Mg substituting for Zn in YSc2Zn [P4/mmm] (1 in 8) was studied in HSE12, where its density of states N(E) averaged over approximately EF ± 0.4 eV equals 0.726 states/eV per atom.
A neutral S interstitial in LaScNiS3 [P21/m] (24-atom cell) was studied in r²SCAN, where its calculated E_gap (HOMO-LUMO) equals 0.000 eV.
Within vdW-DF3-opt2, A15 IrCr₃ is found to have a density of states N(E) averaged over approximately EF ± 0.4 eV of 1.381 states/eV per atom.
Within rSCAN, CdCs₂GeO₄ [I4̄] (remark: doubtful: it includes the strain energy of another functional's geometry) is found to have a formation energy of -1.73 eV per atom.